Calculations on neutral S_i in NbWMoS6 (space group P3m1, No. 156) (36-atom cell, from the pure elements) with rVV10 (remark: doubtful: the cell, or its vacuum, may be too small for this result) yield a formation energy of 2.3 eV.
With r2SCAN meta-GGA, we obtain for the (100) surface of Rb2VCl3F (space group Immm) (10.5 Å film) (remark: not the ground state) an electron affinity of 1.5 eV.
Calculations on Pd2Si (space group P-62m) with SCAN yield a density of states within about 0.4 eV of the Fermi level of 0.206 states/eV per atom.
Calculations on Zn_Al (8-fold site) in TiCo2Al3 (space group P4/mmm, No. 123) (1 in 12) with DFT (PBEsol) yield a density of states within about 0.4 eV of the Fermi level of 0.622 states/eV per atom.